Compound & Symmetry & Theory & Formation energy [eV per atom] \\
\hline
HfZr₂N₂ & P3̄m1 & r²SCAN+rVV10 & -1.6 \\